Computed values

interstitial H near the interface of nitrided SiO2 on 4H-SiC(11-20), 1.5 Å into the 4H-SiC from interface 2, bonded to 1 N at charge +1, bonded to 2 Si at charge -1; HSE (remark: one site in one model; a metastable level; this method missed its lab check); Fermi level above the 4H-SiC VBM at which charge states +1 and 0 have equal formation energy 2.09 eV; ε(+1/0) relative to the conduction band minimum of 4H-SiC, measured downward 1.04 eV; (+1/0) charge transition level above the a-SiO2 VBM 4.69 eV; (+1/0) charge transition level below the CBM of amorphous SiO2 2.78 eV